Simulation summary

r2SCAN meta-GGA predicts that Ni3SiS4 (C2) has a logarithmic volume derivative of the magnetic moment of 1.16 and a bulk modulus of 85.6 GPa. r2SCAN meta-GGA gives GaPt6V (No. 123) a logarithmic volume derivative of the magnetic moment of 1.48 and a bulk modulus of 246 GPa.